First-principles data

| formula | space group | case | theory | remark | result |
|---|---|---|---|---|---|
| AuCd3 | Pm-3m | +1.6% biaxial strain in the (001) plane, other dimensions held | vdW-DF-cx | - | density of states within about 0.2 eV of the Fermi level 0.303 states/eV per atom |
| Ru2Co5Ni | No. 123 | - | r2SCAN | - | density of states within about 0.2 eV of the Fermi level 1.073 states/eV per atom; spin polarisation near the Fermi level -33.38 %; largest spin moment on one atom 1.910 μB |
| Si3CGe2 | No. 44 | - | PBE | - | density of states within about 0.2 eV of the Fermi level 0.082 states/eV per atom |
| PtCu5 | No. 65 | [001] axis strained by +2%, remaining dimensions unchanged | rev-vdW-DF2 | - | density of states within about 0.2 eV of the Fermi level 0.324 states/eV per atom |
| Ce2Al2GeSi | No. 44 | -2% [001] uniaxial strain | PBE | - | density of states within about 0.2 eV of the Fermi level 2.237 states/eV per atom; spin polarisation near the Fermi level 78.73 %; largest spin moment on one atom 0.708 μB; energy relative to the unstrained cell 3.692 meV/atom; uniaxial stress, positive in tension -2.647 GPa |
| Ti2SeS | No. 44 | - | PBE | doubtful | density of states within about 0.2 eV of the Fermi level 0.210 states/eV per atom |
| B1-MoN | Fm-3m | - | PBE | - | density of states within about 0.2 eV of the Fermi level 0.812 states/eV per atom; mean Fermi velocity 6.273 10⁵ m/s |
| SbGa3P3As | No. 8 | - | optB88-vdW | - | density of states within about 0.2 eV of the Fermi level 0.080 states/eV per atom |
| ZrCo3B2 | No. 191 | - | PBEsol | - | density of states within about 0.2 eV of the Fermi level 0.548 states/eV per atom |
| rock-salt TiN | Fm-3m | +1.5% uniaxial strain along [111], other dimensions held | optB88-vdW | - | density of states within about 0.2 eV of the Fermi level 0.442 states/eV per atom; mean Fermi velocity 6.742 10⁵ m/s |
| ZrSnS2Se2 | Cm | - | PBE | - | density of states within about 0.2 eV of the Fermi level 0.151 states/eV per atom |
| B1 SnC | - | - | PBEsol | - | density of states within about 0.2 eV of the Fermi level 0.424 states/eV per atom; mean Fermi velocity 6.601 10⁵ m/s |
| Si5C3Ge2 | No. 160 | (0001) biaxial strain, ε = +1% | GFN1-xTB (tight binding) | doubtful: it relaxed to a cell whose proportions differ from the given one's by over 8% | density of states within about 0.2 eV of the Fermi level 0.097 states/eV per atom; energy relative to the unstrained cell 1.919 meV/atom; mean in-plane stress, positive in tension 2.208 GPa |
| BN | P-6m2 | - | LDA | - | density of states within about 0.2 eV of the Fermi level 0.209 states/eV per atom; mean Fermi velocity 8.773 10⁵ m/s; energy relative to the P63/mmc structure 2484 meV/atom |
| Li4CuFeO4 | No. 10 | - | LDA+U | - | density of states within about 0.2 eV of the Fermi level 0.141 states/eV per atom; spin polarisation near the Fermi level -31.44 %; largest spin moment on one atom 3.476 μB |
| GeSc2S2Te2 | No. 160 | at the lattice parameters of GeAs2S2Te2 | rev-vdW-DF2 | - | density of states within about 0.2 eV of the Fermi level 0.669 states/eV per atom |
| La2FeAlO6 | No. 123 | P = 5 GPa | vdW-DF-cx | - | density of states within about 0.2 eV of the Fermi level 0.266 states/eV per atom; spin polarisation near the Fermi level -58.05 % |
| Zr2Si | No. 140 | at the lattice parameters of Ta2Si | PBE | - | density of states within about 0.2 eV of the Fermi level 0.424 states/eV per atom |
| ReMn5Pt2 | No. 123 | (001) biaxial strain, ε = -3% | PBE | - | density of states within about 0.2 eV of the Fermi level 0.713 states/eV per atom; spin polarisation near the Fermi level -7.50 %; largest spin moment on one atom 2.978 μB; energy relative to the unstrained cell 31.54 meV/atom; mean in-plane stress, positive in tension -13.75 GPa |
| BiSbTe3 | No. 160 | P = 4 GPa | rev-vdW-DF2 | doubtful: the k-mesh, or the interpolation on it, may be too coarse | density of states within about 0.2 eV of the Fermi level 0.450 states/eV per atom |
| SbNbTe4 | No. 187 | [1-100] axis strained by +2.4%, remaining dimensions unchanged | r2SCAN | - | density of states within about 0.2 eV of the Fermi level 0.813 states/eV per atom |
| WRuAgAl | No. 216 | - | PBE | doubtful | density of states within about 0.2 eV of the Fermi level 0.350 states/eV per atom |
| WAsI | No. 187 | - | LDA | - | density of states within about 0.2 eV of the Fermi level 0.737 states/eV per atom |
| AgAuCuSn | No. 156 | - | PBE | - | density of states within about 0.2 eV of the Fermi level 0.342 states/eV per atom |
| MnP-type FeAs | No. 62 | (100) biaxial strain, ε = +1.5% | PBE | doubtful | density of states within about 0.2 eV of the Fermi level 0.355 states/eV per atom |
| Mn2SSe | No. 187 | P = 15 GPa | PBE | doubtful | density of states within about 0.2 eV of the Fermi level 0.349 states/eV per atom |
| TaNbSi2 | R-3m | - | r2SCAN | - | density of states within about 0.2 eV of the Fermi level 0.578 states/eV per atom; mean Fermi velocity 5.234 10⁵ m/s |
| tetragonal TiH2 | - | (110) biaxial strain, ε = +0.5% | PBEsol | - | density of states within about 0.2 eV of the Fermi level 0.399 states/eV per atom; mean Fermi velocity 2.319 10⁵ m/s; energy relative to the unstrained cell 0.122 meV/atom; mean in-plane stress, positive in tension 0.335 GPa |
| Pt3Se4S2 | No. 146 | (0001) biaxial strain, ε = +2% | PBE | doubtful | density of states within about 0.2 eV of the Fermi level 0.184 states/eV per atom |
| VTiO4 | No. 65 | - | PBE | - | density of states within about 0.2 eV of the Fermi level 0.483 states/eV per atom; spin polarisation near the Fermi level 99.61 %; largest spin moment on one atom 0.765 μB |
| InAuSb2 | No. 12 | - | PBE | - | density of states within about 0.2 eV of the Fermi level 0.481 states/eV per atom |
| TiVWGe6 | P2 | -2.4% uniaxial strain along [010] | PBE | - | density of states within about 0.2 eV of the Fermi level 0.452 states/eV per atom; energy relative to the unstrained cell 10.02 meV/atom; uniaxial stress, positive in tension -8.561 GPa |